compound	symmetry	system	theory	DD-RSH-CAM formation energy of H_i⁺ at the VBM referenced to H₂ gas [eV]
Cd₂Na₃SbO₆	C2/c, no. 15	Hᵢ	the study of a defect in DD-RSH-CAM (with r²SCAN's lattice and size correction)	-2.86